Simulation summary

| crystal | symmetry | case | method | remark | result |
|---|---|---|---|---|---|
| SrRhTeO6 | No. 149 | - | DFT (r2SCAN) | - | shear modulus μ 47 GPa; E 122 GPa |
| Sr2PdZn intermetallic | No. 160 | point defect v_Zn^{0} | DFT (r2SCAN) | - | change in total cell magnetization due to one vacancy 0.08 Bohr magnetons |
| Bi3(Se2O5)(SeO3)3F | No. 4 | - | hybrid DFT (HSE06) | - | theoretical lowest direct bandgap 4.88 eV; theoretical E_gap with SO coupling 4.23 eV |
| iridium molybdenum nitride (Ir7MoN16) | No. 1 | - | DFT (r2SCAN) | the magnetic order is undecided | largest atomic magnetic moment 0.64 Bohr magnetons; volume magnetization μ_0M 0.05 T; ferromagnetic stabilization energy relative to the lowest competing magnetic order 1 meV per magnetic atom |
| Cu8Mg4Ge4Te15S | No. 8 | (001) facet | DFT (r2SCAN) | may be polar | surface energy 0.42 J/m^2 |
| Ru2Sn3 intermetallic | No. 121 | point defect v_Sn^{0}, Sn-rich chemical potentials | DFT (r2SCAN) | - | ΔE_f 2.37 eV |
| CuSbAs2 | No. 122 | - | DFT (r2SCAN) | - | atomic volume 24.2 Å3/atom |
| HgMnCl4 | P2/m | - | r2SCAN+rVV10 | - | formation energy per atom -1.23 eV atom⁻¹ |
| Na3Ir4Ge4 | I-43m | - | DFT-PBEsol | - | total magnetic moment per atom 0.00 Bohr magnetons per atom |
| Ag2HgSnTe2Se2 | No. 5 | - | hybrid DFT (HSE06) | - | theoretical energy gap 0.45 eV |
| Mg2InPN4 | No. 31 | (120) facet | DFT (r2SCAN) | - | surface energy 1.61 J/m^2 |
| zirconium tungsten oxide (ZrWO4) | No. 141 | - | r2SCAN+rVV10 | - | formation energy per atom -2.78 eV atom⁻¹ |